DFT results

Calculations on KSrMnRuO6 [No. 216] with r²SCAN yield a stabilisation energy of the lowest-energy order found (collinear or non-collinear) with respect to the candidate's own magnetic order of 0.0 meV per magnetic atom, an energy lowering due to spin noncollinearity with the structure frozen of 0.0 meV per magnetic atom, an energy gain of noncollinear order over the lowest collinear state of 0.0 meV per magnetic atom, a noncoplanar energy gain ΔE vs. the lowest collinear or coplanar spin arrangement of 0.0 meV per magnetic atom, a ΔE = E(FM) − E(lowest order, noncollinear included) of 202 meV per magnetic atom and a μ₀M (noncollinearity allowed) of 0.01 T.

With GGA-PBEsol, we obtain for TiNb3VTe2Se6 [No. 194] a heat of formation of -0.86 eV atom⁻¹.